First-principles data

Task: estimate the GGA-PBEsol result for HfCrSi$_{2}$C$_{4}$ (P3m1).
Answer: wavenumber of the lowest-lying optical phonon at the Brillouin zone centre (negative if imaginary) 54.29 cm-1

Q: What does SevenNet-l3i5 (machine-learned potential) give for Au2Ag3 (Immm)?
A: The wavenumber of the lowest-lying optical phonon at the Brillouin zone centre (negative if imaginary) is 41.41 cm-1.